1. ZrTiGe in P-62m, under 10 GPa pressure: PET-MAD-S 1.6 (machine-learned potential) atomic volume 17 A^3/atom
2. ScInPbCl6 in P312: WC atomic volume 30 A^3/atom
3. Co2Ni7 in P-31m: OFR2 atomic volume 10 A^3/atom
4. Pt4Cu2InGa in P4/mmm: PBEsol atomic volume 14 A^3/atom
5. HfMo3Ti2N6 in P3m1: MACE-MPA-0 (machine-learned potential) atomic volume 10 A^3/atom
6. CuS2TaO7 in Cmcm: rev-vdW-DF2 atomic volume 13 A^3/atom
7. Mn4FeIr3 in I4/mmm: LDA atomic volume 12 A^3/atom
8. Cu2ZnZrSSe3 in P1: PET-MAD-S 1.6 (machine-learned potential) atomic volume 22 A^3/atom
9. PoSe3 in Im-3m: PBEsol atomic volume 25 A^3/atom
10. AuVF6 in R-3: LDA atomic volume 13 A^3/atom
11. Mg3NbAu4 in P4/mmm: PBEsol atomic volume 17 A^3/atom
12. C8H8As2Se2 in C2/c, at 3 GPa: rVV10 atomic volume 12 A^3/atom